Computed values

Compound	Symmetry	System	Functional	Remark	Result
SrSn2O3	P21/m	-	PBE	-	electron band mass 0.57 m₀
ZnGeN2	P-6m2	on the lattice of ZnSiN2	optB88-vdW	-	density of states within about 0.2 eV of the Fermi energy 0.304 states/eV per atom; mean carrier speed at the Fermi energy 3.778 10⁵ m/s
indium bromide (InBr3)	-	sheet	PBEsol	-	calculated E_g 3.05 eV
ScF3	Pm-3m	-	r²SCAN	doubtful	hole effective mass (harmonic mean over directions) 3.743 m₀
tetragonal La2NiSiS6	P4/mmm	-	PBEsol	-	enthalpy of formation -1.21 eV per atom
monoclinic lutetium scandium tantalum oxide (LuScTa2O8)	P2	-	SevenNet-0 (machine-learned potential)	-	mean atomic volume 12.3 Å³/atom
tetragonal MnFePt3Ni3 intermetallic	P-4m2	(001) plane strained biaxially by +1.5%	MACE-MPA-0 (machine-learned potential)	-	strain energy 5.045 meV per atom; mean in-plane stress (negative in compression) 3.924 GPa
hexagonal WO3	P6/mmm	-	PBE	-	VRH shear modulus G 115.8 GPa; polycrystalline Young's modulus (Hill) 285.6 GPa; stiffness matrix element C11 378.4 GPa; stiffness matrix element C12 86.23 GPa; stiffness matrix element C13 30.01 GPa